compound; symmetry; method; result
tetragonal Sr4Ti3VO12; I4/mmm; r2SCAN+U; "unsigned quadrupole coupling constant (QCC) of V 12.0 MHz; highest NQR transition frequency for V 2.55 MHz"
tetragonal MgNiRuP2; I-4m2; r²SCAN; "unsigned quadrupole coupling constant (QCC) of Ni 6.83 MHz; highest NQR transition frequency for Ni 3.41 MHz; zz component of the Ru electric-field-gradient tensor in its principal axis system -2.27 ×10²¹ V/m²; ruthenium electric field gradient (EFG) asymmetry parameter 0.00; unsigned quadrupole coupling constant (QCC) of Ru 25.2 MHz; highest NQR transition frequency for Ru 7.56 MHz"
orthorhombic CaAuZn; Pnma; r²SCAN; "unsigned quadrupole coupling constant (QCC) of Zn 8.14 MHz; highest NQR transition frequency for Zn 2.35 MHz"
Ta6NiGa2; P-62m; r²SCAN; "unsigned quadrupole coupling constant (QCC) of Ga 22.7 MHz; highest NQR transition frequency for Ga 11.4 MHz"
LiCaHg; Cmcm; r²SCAN; "unsigned quadrupole coupling constant (QCC) of Ca 0.888 MHz; highest NQR transition frequency for Ca 0.189 MHz"
tetragonal Ba2MnTe2F2; P-4m2; r2SCAN+rVV10; "unsigned quadrupole coupling constant (QCC) of Mn 3.44 MHz; highest NQR transition frequency for Mn 1.03 MHz; zz component of the Te electric-field-gradient tensor in its principal axis system 15.2 ×10²¹ V/m²; tellurium electric field gradient (EFG) asymmetry parameter 0.99"
tetragonal Sc2ZrAuN; P4/mmm; r²SCAN; "unsigned quadrupole coupling constant (QCC) of Zr 60.0 MHz; highest NQR transition frequency for Zr 18.0 MHz; zz component of the N electric-field-gradient tensor in its principal axis system -0.27 ×10²¹ V/m²; nitrogen electric field gradient (EFG) asymmetry parameter 0.00; unsigned quadrupole coupling constant (QCC) of N 0.131 MHz; highest NQR transition frequency for N 0.098 MHz"
YFeGe; I4/mmm; r²SCAN; "unsigned quadrupole coupling constant (QCC) of Ge 17.7 MHz; highest NQR transition frequency for Ge 2.95 MHz"
orthorhombic SrCoGa2; Cmcm; r²SCAN; "unsigned quadrupole coupling constant (QCC) of Co 28.1 MHz; highest NQR transition frequency for Co 6.01 MHz; zz component of the Ga electric-field-gradient tensor in its principal axis system 7.22 ×10²¹ V/m²; gallium electric field gradient (EFG) asymmetry parameter 0.27; unsigned quadrupole coupling constant (QCC) of Ga 29.8 MHz; highest NQR transition frequency for Ga 15.1 MHz"
Nb2AlC MAX phase; P63/mmc; r²SCAN; "unsigned quadrupole coupling constant (QCC) of Al 14.6 MHz; highest NQR transition frequency for Al 4.37 MHz; zz component of the C electric-field-gradient tensor in its principal axis system 0.13 ×10²¹ V/m²; carbon electric field gradient (EFG) asymmetry parameter 0.00"
rhombohedral Sr7CaMnTi7O24; R3m; r2SCAN+U; "unsigned quadrupole coupling constant (QCC) of Mn 0.825 MHz; highest NQR transition frequency for Mn 0.248 MHz"
tetragonal ScNiC2; P4/nmm; r²SCAN; "unsigned quadrupole coupling constant (QCC) of Ni 3.61 MHz; highest NQR transition frequency for Ni 1.80 MHz"
orthorhombic LaAl2CmO6; Imm2; r²SCAN; "unsigned quadrupole coupling constant (QCC) of Al 0.363 MHz; highest NQR transition frequency for Al 0.105 MHz"
monoclinic K2Cu2PuSe4; C2/m; r2SCAN+rVV10; "unsigned quadrupole coupling constant (QCC) of Cu 4.79 MHz; highest NQR transition frequency for Cu 2.66 MHz"
monoclinic Rb3La2ScTe6; C2/m; r2SCAN+rVV10; "unsigned quadrupole coupling constant (QCC) of Sc 1.21 MHz; highest NQR transition frequency for Sc 0.250 MHz"
orthorhombic LaRh3BP; Cmcm; r²SCAN; "unsigned quadrupole coupling constant (QCC) of B 0.440 MHz; highest NQR transition frequency for B 0.226 MHz; zz component of the P electric-field-gradient tensor in its principal axis system -5.29 ×10²¹ V/m²; phosphorus electric field gradient (EFG) asymmetry parameter 0.26"
SrBi2O(BO3)2; P63/m; r2SCAN+rVV10; "unsigned quadrupole coupling constant (QCC) of Bi 383 MHz; highest NQR transition frequency for Bi 61.0 MHz"
TlAgVI6; C2; r2SCAN+U+rVV10; "unsigned quadrupole coupling constant (QCC) of V 9.20 MHz; highest NQR transition frequency for V 1.97 MHz"
monoclinic KNaBeF4; P21/m; r²SCAN; "unsigned quadrupole coupling constant (QCC) of Na 2.40 MHz; highest NQR transition frequency for Na 1.26 MHz; zz component of the Be electric-field-gradient tensor in its principal axis system 0.101 ×10²¹ V/m²; beryllium electric field gradient (EFG) asymmetry parameter 0.39; unsigned quadrupole coupling constant (QCC) of Be 0.129 MHz; highest NQR transition frequency for Be 0.066 MHz"
triclinic CuMgP2O7; P-1; r2SCAN+U; "unsigned quadrupole coupling constant (QCC) of Mg 5.95 MHz; highest NQR transition frequency for Mg 1.72 MHz"
hexagonal Mg2RuSi; P63/mmc; r²SCAN; "unsigned quadrupole coupling constant (QCC) of Ru 70.3 MHz; highest NQR transition frequency for Ru 21.1 MHz; zz component of the Si electric-field-gradient tensor in its principal axis system 6.87 ×10²¹ V/m²; silicon electric field gradient (EFG) asymmetry parameter 0.00"
tetragonal Ag2FeI4; I-42m; r2SCAN+U+rVV10; "unsigned quadrupole coupling constant (QCC) of I 291 MHz; highest NQR transition frequency for I 80.6 MHz"
KIr2As2; I4/mmm; r²SCAN; "unsigned quadrupole coupling constant (QCC) of As 52.8 MHz; highest NQR transition frequency for As 26.4 MHz"
CsBePO4; Pnma; r²SCAN; "unsigned quadrupole coupling constant (QCC) of Be 0.120 MHz; highest NQR transition frequency for Be 0.062 MHz; zz component of the P electric-field-gradient tensor in its principal axis system 0.57 ×10²¹ V/m²; phosphorus electric field gradient (EFG) asymmetry parameter 0.54"